DFT results

Formula & Symmetry & System & Functional & Remark & ⁹¹Zr isotropic hyperfine coupling constant [MHz] \\
\hline
monoclinic zirconia & P2$_1$/c & pair made of Ca replacing Zr and Si replacing Zr, charge -1, spin 1/2, about C1 symmetry, nucleus: Zr with 7 O at 2.07 to 2.28 Å, 2.18 Å from the atom with the most spin & HSE & this charge is never the stable one; the isotropic part is numerically unsure by about 3 MHz; the isotropic part lacks core polarization & 4.43 \\
hexagonal lanthanum oxide & - & pair made of F replacing O and Zr replacing La, charge +1, spin 1/2, on the O site with 6 La at a mean 2.73 Å, about C1 symmetry, nucleus: Zr with 5 O at 2.06 to 2.16 Å, part of the defect and with the most spin & r2SCAN on HSE06 geometries & hardly checked against measurements for such a metal; much of the isotropic part may be the PAW potential's error; the isotropic part is numerically unsure by about 3 MHz; the orbital term is left out, and may be large; the isotropic part lacks core polarization; in a test radical the isotropic part was over 25% off the all-electron value & -51.5 \\
HfZrO4 & Pc & Al on Hf's site next to N on O's site, polar orthorhombic phase, Hf and Zr in alternate (001) planes, charge +3, spin 1/2, on the O site with 2 Hf and 1 Zr at a mean 2.11 Å, about C1 symmetry, nucleus: Zr with 7 O at 2.09 to 2.28 Å, 3.19 Å from the atom with the most spin & HSE & the isotropic part is numerically unsure by about 3 MHz; the isotropic part lacks core polarization & -8.77 \\
bixbyite yttrium oxide & - & pair made of Zr replacing Y and an O-site vacancy, charge 0, spin 1/2, on the Y site with 6 O at a mean 2.28 Å, about C1 symmetry, nucleus: Zr with 5 O at 2.08 to 2.32 Å, part of the defect and with the most spin & DD-PBE0 on HSE06 geometries & the isotropic part is numerically unsure by about 3 MHz; the isotropic part lacks core polarization & -20.4 \\
zirconium silicate (ZrSiO$_4$) & I4$_1$/amd & pair made of F replacing O and an O-site vacancy, charge 0, spin 1/2, about Cs symmetry, nucleus: Zr with 7 O at 2.08 to 2.29 Å and 1 F at 2.09 Å, 4.37 Å from the atom with the most spin & PBEsol on HSE06 geometries & hardly checked against measurements for such a metal; this charge is never the stable one; much of the isotropic part may be the PAW potential's error; the isotropic part is numerically unsure by about 3 MHz; the orbital term is left out, and may be large; the isotropic part lacks core polarization & -10.1 \\
alpha-quartz silica & - & pair made of Al replacing Si and Zr replacing Si, charge 0, spin 1/2, about C1 symmetry, nucleus: Zr with 4 O at 1.90 to 2.03 Å, part of the defect, 2.03 Å from the atom with the most spin & HSE & HSE06, which gave the structure, may spread the hole too far; the isotropic part is numerically unsure by about 3 MHz; the isotropic part lacks core polarization & 12.0 \\
wurtzite aluminum nitride & - & pair made of Zr replacing Al and an Al-site vacancy, charge 0, spin 1, about Cs symmetry, nucleus: Zr with 5 N at 1.95 to 2.57 Å, part of the defect, 4.27 Å from the atom with the most spin & HSE & the isotropic part is numerically unsure by about 3 MHz; the isotropic part lacks core polarization & 0.67 \\
alpha-Al2O3 & R-3c & N on O's site next to Zr on Al's site, charge -1, spin 1/2, about C1 symmetry, nucleus: Zr with 1 N at 2.06 Å and 5 O at 2.07 to 2.22 Å, part of the defect and with the most spin & r2SCAN on HSE06 geometries & hardly checked against measurements for such a metal; much of the isotropic part may be the PAW potential's error; the isotropic part is numerically unsure by about 3 MHz; the orbital term is left out, and may be large; the isotropic part lacks core polarization; in a test radical the isotropic part was over 25% off the all-electron value & 141 \\